We ran r2SCAN, against HSE06's band edges on a gallium interstitial defect in K2NiF4-type Ca2SiO4 and found that its donor ionization energy ΔED from the conduction band edge is 1.83 eV, its defect acceptor level above the valence band edge is 4.29 eV and its ionization energy of the deepest defect level, measured from the nearer band edge is 2.87 eV.

We ran DFT (r2SCAN) on interstitial Al in BaNb7O9 (space group P4/mmm) and found that its interstitial aluminum binding energy is -1.89 eV, its insertion voltage for a single Al atom is -0.63 V, its ΔV_rel(Al_i) is 12.9 Å^3 and its change in total magnetization of the cell upon insertion of one Al atom is 0.00 μ_B.

When TiMn2O6 (space group P-31m) is calculated with hybrid DFT (HSE06), the calculated energy band gap is 2.97 eV.

When Sn4TeSe3 (space group Pmn21) is calculated with r2SCAN+rVV10, the atomic volume is 29.2 Å³ per atom.

We ran derived from HSE06 and from a hydrogen-like model (on r2SCAN's band mass) on Li on Be's site in Be2Si2AsP3 (space group C2) and found that its ΔE between dopant acceptor level EA and nearest band edge is 0.06 eV.

We ran DFT (r2SCAN) on Zr2HfYN4 (space group Cmmm) and found that its net magnetic moment μ is 0.00 μB per atom.

We ran RPBE on the Ir6VTi5 (123) surface (space group Immm) and found that its ΔE_H (RPBE) is -0.62 eV, its E_ads of OH (RPBE) is -1.14 eV and its E_ads(H) − E_ads(OH) (RPBE) is 0.52 eV.

When a neutral selenium monovacancy in gamma-InSe (space group R3m) is calculated with r2SCAN+rVV10, the change in total supercell magnetisation on introducing a vacancy is 0.00 μ_B.

We ran DFT (PBEsol) on Sc4Sb3S (space group Cmmm) and found that its K0 is 78 GPa.

When Bi2SiO5 (space group Cmc21) is calculated with r2SCAN, harmonic, the r2SCAN-calculated lowest optical vibrational frequency at Γ (minus sign for imaginary modes) is 56 cm-1, the r2SCAN maximum zone-center phonon frequency without the nonanalytic correction is 1032 cm-1, the lowest phonon frequency at cell-doubling wave vectors from r2SCAN (negative values denote imaginary modes) is 26 cm-1, the largest imaginary phonon frequency (r2SCAN, given as negative, 0 if none) is 0 cm-1, the maximum phonon energy ħω_max (r²SCAN) is 1075 cm-1 and the average phonon frequency ⟨ω⟩ calculated with r2SCAN is 367 cm-1.

When Li2Ge2O5 (space group Ccc2) is calculated with hybrid DFT (HSE06), the net magnetic moment μ is 0.00 μB per atom.

We ran hybrid DFT (HSE06) on Ga2Cd2Se5 (space group P21) and found that its calculated direct gap Eg^dir is 2.21 eV and its calculated fundamental gap including spin–orbit effects is 2.08 eV.

We ran DD-r2SCANH with spin-orbit coupling on YSBr (space group Pmmn) and found that its calculated energy band gap is 4.66 eV.

When the Sn4CuPt2 (10-17) surface (space group R-3m) is calculated with r2SCAN+rVV10, the E_surf is 1.03 J/m^2.

We ran DFT (r2SCAN) on the Cu2Ca2Si (021) surface (space group C2/c) and found that its electron work function is 3.13 eV.

We ran r2SCAN+rVV10 on HgPbAg2Te3S (space group Cm) and found that its atomic volume is 31.6 Å³ per atom.

We ran r2SCAN+D4 on NbTeSe (space group R3m) and found that its ΔEf is -0.78 eV/atom.

When C5H9O2N (space group P21/c) is calculated with r2SCAN+rVV10, the modulus of elasticity in shear is 10 GPa and the tensile modulus is 26 GPa.

When Sn2Cu2Ca3P4 (space group P-3m1) is calculated with hybrid DFT (HSE06), the calculated direct gap Eg^dir is 0.95 eV and the calculated fundamental gap including spin–orbit effects is 0.23 eV.

We ran r2SCAN+rVV10 on SnZrSrBaO6 (space group F-43m) and found that its crystallographic density Dx is 6.29 g/cm³, its energy relative to the most stable decomposition products is 21 meV atom⁻¹ and its E_coh per atom is 6.18 eV/atom.

We ran DFT (r2SCAN) on FeWB (space group Pnma) and found that its ΔEf is -0.30 eV/atom.

When YGa7Al24N32 (space group Cm) is calculated with r2SCANh, the ΔEf is -1.42 eV/atom.

We ran PBE0 on Ca7Zr8SnB16O48 (space group R-3) and found that its ΔEf is -3.00 eV/atom.

We ran DFT (r2SCAN) on Ga2GeO5 (space group Cmcm) (temperature: 300, carriers: electrons, doping: 19) and found that its longitudinal elastic stiffness given to AMSET is 316 GPa.